Computed values

When layer of F adatoms on the (100) surface of TiN with mixed N-Ti termination (A = 1.07 nm²) is calculated with rev-vdW-DF2 (remark: not checked against measurements; the surface itself rearranges), the average formation energy per adsorbate with respect to F2 gas, 14.9 adsorbates/nm² is -3.50 eV.
We ran DFT-r2SCAN on an In atom (with a share of the trapped electrons; neighbours O at 2.15, 2.19, 2.19 and 2.19 Å; nearest metal Zn at 2.76 Å; 1.76 Å from the defect) at an O vacancy (charge 0; the missing O was bonded to 1 In, 1 Ga and 1 Zn; nearest metals Zn at 1.7 Å, In at 1.8 Å, Ga at 2.4 Å, Zn at 2.9 Å and In at 3.2 Å) in amorphous multicomponent oxide with In, Ga and Zn cations in a mole ratio of 2:1:2 (remark: a learned potential made the glass) and found that its increase in s-electron count within the atomic sphere relative to the same atom without the defect is 0.07.
We ran r²SCAN on r²SCAN+rVV10 geometries on a C atom (in C5H13O2Si; bonded to 2 H and 2 C) of the adsorbed product of the step Si-H* + Si(nPr)(OMe)3 → Si-Si(nPr)(OMe)2* + MeOH on Si(100)-(2×1), with one H on each dimer atom (coverage 0.85 per nm²) (remark: the product may have lower forms) and found that its ground-state q_Bader(C) is 0.05 e, its final-state Bader charge of C, including the core-hole charge is -1.08 e and its core-hole-induced increase in the adsorbate's Bader electron count (overestimates CT) is 0.31.
We ran DFT-HSE06 on Ce on La's site in hexagonal La2O3 in P-3m1 (with the pure elements as reservoirs) (remark: a hybrid suits this metal reservoir poorly; not checked against measurements) and found that its formation energy ΔEf with the Fermi level at the center of the bandgap is -0.83 eV, its ground-state defect charge for EF − EV = Eg/2 is 1 e, its charge-state +1 formation energy (EF at the VB maximum) is -3.47 eV, its charge-state 0 formation energy (EF at the VB maximum) is -0.71 eV and its charge-state -1 formation energy (EF at the VB maximum) is 4.36 eV.
We ran DFT-r2SCAN on LaNi2Si in R-3m, rhombohedral and found that its a (hexagonal axes) is 3.985 Å and its c_hex is 15.153 Å.
We ran r²SCAN+rVV10 on an Co adatom on suspended graphene containing a divacancy (DV) (adsorption configuration, supercell of 70 atoms excluding the adatom) and found that its Φ (atom side) is 4.55 eV.
We ran r²SCAN+rVV10 on single-layer MoS2 after substitution of 2.9 S/nm² by Cl (cell area 1.40 nm²) and found that its Ev of the slab relative to E_vac is -4.71 eV and its conduction band minimum of the slab relative to vacuum is -4.35 eV.
When an O atom (bonded to 3 Ga at 1.85 to 2.15 Å) in amorphous form of Ga2O3 (sample 2, generated by quenching, no defect introduced) is calculated with DFT-r2SCAN (remark: such values missed their lab check; a learned potential made the glass), the C_Q (e²qQ/h) of ¹⁷O is 6.47 MHz and the asymmetry parameter η of the electric field gradient tensor is 0.45.
When the reaction 4 Al(CH3)3(g) + RhCl3(g) → RhAl(s) + 3 Al(CH3)2Cl(g) + 6 CH3(g) is calculated with r²SCAN+rVV10//rev-vdW-DF2 (remark: this method missed its lab check, putting depositions too far uphill), the reaction energy from total electronic energies is 1.11 eV, the ΔG at 200 °C with each gas at 1 bar is -1.75 eV, the ΔG at 300 °C with each gas at 1 bar is -2.25 eV and the ΔG at 400 °C with each gas at 1 bar is -2.74 eV.
When the gas-phase dissociative ionization e⁻ + MoO(Me-amd) → MoO + Me-amd⁺ (rearranged) + 2 e⁻ (Me-amd: N,N'-dimethylacetamidinato) is calculated with r²SCAN-D4//ωB97X-D3(BJ) (remark: not checked against measurements), the Eth (thermochemical, 0 K) is 12.65 eV.
When a defect pair of a hydrogen interstitial defect and a magnesium atom occupying a zinc lattice site in InGaZnO4 in P2/m, monoclinic (Ga and Zn ordered in rows, charge +1, C1 symmetry, local vibrational mode: the highest of 3, mainly a stretch of O-H) is calculated with HSE06 at r²SCAN's lattice, the harmonic frequency is 3726 cm-1.
When Mg and Zr co-doped wurtzite AlN (16.7% and 16.7% of cation sites, respectively) ((0001) film, biaxial strain ε = -3%, one quasi-random cation arrangement in an Al32Mg8Zr8N48 cell) is calculated with r²SCAN+rVV10 (remark: this method missed its lab check), the electronic dielectric constant in the basal plane is 4.94 and the ε∞,∥ is 5.14.